At the r²SCAN level, an O atom (bonded to 1 In, 2 Ga and 1 Zn; 3.84 Å from the defect) at interstitial H (charge +1; as a hydroxyl; nearest metals In at 2.7 Å, In at 2.7 Å, Ga at 2.9 Å, In at 3.6 Å and Ga at 4.0 Å) in amorphous InGaZnO4 of low density (5.53 g/cm³) (remark: not checked against measurements; a learned potential made the glass; without the cell's charged background, about 0.2 eV higher per unit of positive charge; with the core hole its sign may differ) shows an O 1s binding energy shift in the initial-state approximation, relative to the O mean in the pristine film of 0.32 eV and an O 1s binding energy shift without final-state effects, relative to the same atom in the absence of the defect of -0.03 eV.